Formula, Symmetry, Case, Method, Result
LaAuAsH, P3m1, -, PET-OMat-S (machine-learned potential), stiffness matrix element C44 45.38 GPa; ν_VRH 0.286; longitudinal acoustic velocity (polycrystalline average) 3.748 km s⁻¹; isotropic aggregate V_S 2.053 km s⁻¹; Debye characteristic temperature from elastic data 255.5 K
Hf₂S₁₀TaZr₂, P3̄m1, "neutral H interstitial, 45-atom cell", r2SCAN+D3(BJ), average DOS within approximately ±0.4 eV of the Fermi level 0.291 states/eV per atom